First-principles data

With vdW-DF3-opt1, we obtain for orthorhombic Br4CsF4KRb2 in Amm2, orthorhombic (remark: doubtful: it includes the strain energy of another functional's geometry) a mixing energy relative to CsRbBr2F2 and KRbBr2F2 in the I4mm structure of 7.863 meV per atom.